DFT results

## interstitial O near the interface of monoclinic HfO2(001) on amorphous SiO2, 6.3 Å into the monoclinic HfO2 from interface 1, bonded to 3 Hf + 1 O at charge +2, bonded to 3 Hf at charge -2
hybrid DFT (HSE06) results
remark: one site in one model; this method missed its lab check
Fermi contact coupling of 17O at the atom carrying the most spin, charge state +1: -46.5 MHz

## Si vacancy plus added H near the amorphous SiO₂/amorphous InGaZnO₄ interface, 1.8 Å into the amorphous SiO2 from interface 1
hybrid DFT (HSE06) results
remark: one site in one model; this method missed its lab check
Fermi contact coupling of 17O at the atom carrying the most spin, charge state 0: -48.4 MHz